First-principles data

Within r²SCAN, Nb$_2$Ni (I4/mcm, no. 140) (+2.4% biaxial strain parallel to (100), zero out-of-plane strain) is found to have an average nearest-neighbor distance ⟨d$_{NN}$⟩ of 2.601 Å, a minimum distance from Ni to its nearest neighbors of 2.487 Å and a maximum first-shell Ni–neighbour separation r$_{max}$ of 2.683 Å. Within r²SCAN, SrRh$_2$As$_2$ (I4/mmm, no. 139) (+3.6% axial strain along [001] at fixed cross-section) is found to have an average nearest-neighbor distance ⟨d$_{NN}$⟩ of 2.637 Å, a minimum distance from As to its nearest neighbors of 2.457 Å and a maximum first-shell As–neighbour separation r$_{max}$ of 2.457 Å. CdGeP2 (P-4m2) (on the lattice of ZnGeP2) was studied in r²SCAN, where its average nearest-neighbor distance ⟨d$_{NN}$⟩ equals 2.313 Å and its ⟨d⟩ from the Cd site to its 4 NNs equals 2.411 Å. TaIr$_2$Cu (P4/mmm, no. 123) (at the lattice parameters of TaCo$_2$Cu) was studied in r²SCAN, where its average nearest-neighbor distance ⟨d$_{NN}$⟩ equals 2.529 Å and its ⟨d⟩ from the Ir site to its 12 NNs equals 2.581 Å. Within r²SCAN, zinc-blende gallium arsenide (F$\bar{4}$3m, no. 216) (+0.75% shear, axes [110] and [001]) is found to have an average nearest-neighbor distance ⟨d$_{NN}$⟩ of 2.450 Å, a minimum distance from As to its nearest neighbors of 2.450 Å and a maximum first-shell As–neighbour separation r$_{max}$ of 2.458 Å. Within r²SCAN, paramontroseite vanadium dioxide (Pnma, no. 62) (+3.6% shear, axes [001] and [100]) is found to have an average nearest-neighbor distance ⟨d$_{NN}$⟩ of 1.845 Å and a maximum first-shell O–neighbour separation r$_{max}$ of 2.112 Å. Within r²SCAN, Zr$_2$VC$_3$ (P$\bar{3}$m1, no. 164) (at the lattice parameters of Ta$_2$VC$_3$) is found to have an average nearest-neighbor distance ⟨d$_{NN}$⟩ of 2.163 Å and a ⟨d⟩ from the Zr site to its 6 NNs of 2.235 Å. Hg$_5$Se$_2$Te$_3$ (R3m, no. 160) (at the lattice parameters of Cd$_5$Se$_2$Te$_3$) was studied in r²SCAN, where its average nearest-neighbor distance ⟨d$_{NN}$⟩ equals 2.743 Å and its ⟨d⟩ from the Hg site to its 4 NNs equals 2.769 Å.